Computed values

When Sr2TeH2(100) surface (I4/mmm) (6.2 Å thin film) is calculated with DFT (PBEsol), the workfunction is 3.21 eV.
We ran HSE06 hybrid DFT on a neutral Ta vacancy in Ti2TaSn (P42/mmc) (32-atom cell) and found that its density of states within about 0.4 eV of the Fermi energy is 0.988 states/eV per atom.
When a neutral missing Te atom (V_Te) (site 1 of 2) in Zn4SeTe3 (Pmm2) (relative to the pure elements, supercell of 32 atoms) is calculated with r2SCAN meta-GGA, the energy of formation is 3.35 eV.
We ran HSE06 hybrid DFT on RbGeFBr2 (P21/m) and found that its unit-cell parameter a is 5.682 Å, its unit-cell parameter b is 8.176 Å and its lattice parameter c is 8.202 Å.
We ran r2SCAN+D3(BJ) on TiRhCuAl (F-43m) and found that its density of states within about 0.4 eV of the Fermi energy is 0.650 states/eV per atom.
When a neutral missing Al atom (V_Al) (site 2 of 3) in Y2IrPt3Al4 (P-4m2) (40-atom host supercell) is calculated with r2SCAN+SOC, the density of states within about 0.4 eV of the Fermi energy is 0.490 states/eV per atom.
When TiTa2Mo(010) surface (Immm) (6.9 Å thin film) is calculated with HSE06 hybrid DFT, the calculated VBM–CBM gap is 0.00 eV.
We ran MACE-MPA-0 (machine-learned potential) on Pt2NiCu3 (I41/amd) and found that its Voigt–Reuss–Hill shear modulus is 57.25 GPa, its E_Hill is 154.2 GPa, its elastic stiffness coefficient c11 is 203.9 GPa, its elastic stiffness coefficient c12 is 149.6 GPa, its elastic stiffness coefficient c13 is 147.1 GPa and its elastic stiffness coefficient c33 is 217.0 GPa.
When Rb2NaMnH6 (P-3m1) is calculated with HSE06 hybrid DFT, the electron effective mass m* is 1.06 m_e.
When CoPt2(001) surface (Cmcm) (9.5 Å thin film) is calculated with SevenNet-l3i5 (machine-learned potential), the surface energy per unit area is 2.09 J m-2.
We ran r2SCAN meta-GGA on a neutral missing Mg atom (V_Mg) in MgPd2Ag (P4/mmm) (32-atom host supercell) and found that its avg. 1NN radial relaxation around the defect (+ outward, − inward) is -0.019 Å and its largest host-atom relaxation distance is 0.056 Å.
When Sc2Zr6SO (Fm-3m) is calculated with HSE06 hybrid DFT (remark: doubtful: it includes the strain energy of another functional's geometry), the enthalpy of mixing ΔH_mix from the Pm-3m end members ScZr3O and ScZr3S is -78.77 meV atom⁻¹.
When PbCd2Te3 (Cm) is calculated with mTASK, the calculated largest spacing between adjacent energy levels near the Fermi level is 2.007 eV and the calculated highest occupied to lowest unoccupied eigenvalue gap is 2.007 eV.
We ran SevenNet-0+D3(BJ) (machine-learned potential) on Y2ScAg3S6 (P31m) and found that its formation energy is -1.38 eV atom⁻¹.
We ran r2SCAN meta-GGA on Lu2SnTe (I-42d) and found that its electron effective mass m* is 1.01 m_e.
We ran DFT (PBEsol) on Zr5Sb3S (P-31m) and found that its density of states within about 0.4 eV of the Fermi energy is 0.541 states/eV per atom.
When Co2AgCu2Al5 (Cm) is calculated with r2SCAN meta-GGA, the cell volume per atom is 13.7 A^3/atom.
We ran DFT (PBEsol) on InGa2AlP3N (Cm) and found that its cell volume per atom is 18.7 A^3/atom.
We ran HISS on TaCoNiAl(110) surface (F-43m) (4.2 Å thin film) (remark: doubtful: it includes the strain energy of another functional's geometry) and found that its surface energy per unit area is 2.26 J m-2.
When Mo replacing Ta (Mo_Ta) in HfTaAg (P4/nmm) (1 out of 8) is calculated with r2SCAN meta-GGA, the ΔE_sub is -0.26 eV.
When a neutral Co-on-Mo antisite (Co_Mo) (next to 2 Co, 10 Mo and 2 Ti) in TiMo6Co (C2/m) (relative to the pure elements, supercell of 24 atoms) is calculated with DFT (PBEsol), the energy of formation is 0.33 eV.
When a neutral Rh-on-Ir antisite in Ti2IrRh9 (P4/mmm) (48-atom cell, from the pure elements) is calculated with r2SCAN meta-GGA, the energy of formation is 0.02 eV.
We ran HSE06+D3(BJ) on a sheet of InGaSe3 (P21/m) (3 layers) (remark: doubtful) and found that its conduction band minimum below the vacuum level is 4.18 eV.
When LaPdCd(10-10) surface (P-62m) (6.6 Å thin film) is calculated with r2SCAN meta-GGA, the mean NN distance is 2.899 Å, the slab thickness d between the centres of the outermost atoms is 5.120 Å and the minimum nearest-neighbour distance is 2.775 Å.
When SrLa2Bi9 (P4/mmm) is calculated with EV93, the density of states within about 0.4 eV of the Fermi energy is 0.566 states/eV per atom.
When LuNiGa2 (Cmcm) is calculated with HSE06 hybrid DFT, the density of states within about 0.4 eV of the Fermi energy is 0.304 states/eV per atom.
We ran r2SCAN meta-GGA on BaEu2Cu6Al3 (C2/m) and found that its formation energy is -0.25 eV atom⁻¹.
When NaLi2LaP2(11-20) surface (P-3m1) (6.4 Å thin film) is calculated with HSE12, the calculated minimum direct band gap is 1.714 eV.
When Al substituting for Pb (next to 2 S and 4 Se) in Pb7S2Se2Te3 (P-1) (1 in 14) is calculated with DFT (PBEsol), the calculated largest spacing between adjacent energy levels near the Fermi level is 0.426 eV and the calculated highest occupied to lowest unoccupied eigenvalue gap is 0.000 eV.
We ran HSE06 hybrid DFT on K substituting for Cs in CsZn4P3 (P4/mmm) (1 in 4) and found that its ΔE_sub is 0.19 eV.
We ran N12 on In replacing Ge (In_Ge) in ZrCuGe (I4/mmm) (1 out of 10) (remark: doubtful: it includes the strain energy of another functional's geometry) and found that its ΔE_sub is 1.94 eV.
When Sn replacing Ga (Sn_Ga) (site 2 of 2) in Ga3AlAs2Sb2 (C2) (1 out of 12) is calculated with HSE06 hybrid DFT, the calculated largest spacing between adjacent energy levels near the Fermi level is 0.912 eV and the calculated highest occupied to lowest unoccupied eigenvalue gap is 0.000 eV.